Computed values

At the MACE-MPA-0 (machine-learned potential) level, Zr<sub>2</sub>TiNbN<sub>4</sub> in P4mm, tetragonal (remark: without LO-TO splitting) shows a top optical phonon of 553 cm⁻¹.

According to r²SCAN, Y<sub>2</sub>Pt<sub>2</sub>Sn<sub>3</sub> in P-1, triclinic has a volume of 22.5 Å³ per atom.